r²SCAN run on CeNb3O9 (I4mm) finished: maximum local magnetic moment = 0.90 μ_B, magnetization = 0.00 T, ferromagnetic stabilization energy relative to the lowest competing magnetic order = -4 meV per magnetic atom